MgCd₂S₃ [Cm]
functional: PBE+D3(BJ)
electron effective mass: 0.18 m_e

Ba2Si [Fm-3m], (111) surface, 18.5 Å film
functional: DFT (PBEsol)
remark: doubtful: it includes the strain energy of another functional's geometry
surface energy: 0.38 J/m2

YInTeSe [R3m], (112̄0) face, slab thickness = 4.2 Å
functional: DFT (LDA)
electron affinity: 3.46 eV

CsCl-type RuSi [Pm-3m], As substituting for Si, 1 in 16
functional: DFT (PBEsol)
density of states within about 0.4 eV of the Fermi level: 0.189 states/eV per atom

PtO [P42/mmc], (101) surface, 10.7 Å film
functional: PET-OMat-S (machine-learned potential)
surface energy: 0.83 J/m2

ordered HgSe₀.₈Te₀.₂ [I4̄m2]
functional: Stillinger-Weber (force field)
bulk modulus: 49 GPa

TiNbC₂ [R3̄m], V_{Ti}⁰, relative to the pure elements, supercell of 28 atoms
functional: DFT (PBEsol)
formation energy: 7.04 eV

AlTaO4, (001) film, about 10 Å thick, with Se for the outermost O
functional: SCAN
ionization potential: 6.32 eV